[r2SCAN+rVV10] BiSbSeBr (R3̄m): DOS at EF with SOC = 0.10 per eV per atom
[r2SCAN+U+rVV10] HgCrBr₃ (R3̄): electric field gradient Vzz at Hg = 0.90 ×10²¹ V/m², η of the EFG at Hg = 0.00, Hg NQCC (absolute value) = 8.40 MHz, position of the highest-frequency peak in the mercury NQR spectrum = 4.20 MHz